First-principles data

With r²SCAN, we obtain for cubic Ta₂WRe (Fm3̄m) a root-mean-square Fermi speed ⟨v_F²⟩^(1/2) of 8.57 10⁵ m/s. Calculations on tetragonal Ag₅CdSi (P4/mmm) with r²SCAN yield a root-mean-square Fermi speed ⟨v_F²⟩^(1/2) of 10.65 10⁵ m/s, a plasma frequency ω_p along a of 7.21 eV, a plasma frequency for light polarized along b of 7.21 eV and a c-axis plasma energy ħω_p of 6.79 eV. With r²SCAN, we obtain for hexagonal InTaS₂ (P6₃/mmc) a root-mean-square Fermi speed ⟨v_F²⟩^(1/2) of 4.28 10⁵ m/s, a plasma frequency ω_p along a of 3.21 eV, a plasma frequency for light polarized along b of 3.21 eV and a c-axis plasma energy ħω_p of 2.44 eV. With r²SCAN, we obtain for rhombohedral ZrTaC₂ (R3̄m) a root-mean-square Fermi speed ⟨v_F²⟩^(1/2) of 8.10 10⁵ m/s, a plasma frequency ω_p along a of 6.06 eV, a plasma frequency for light polarized along b of 6.06 eV and a c-axis plasma energy ħω_p of 6.60 eV.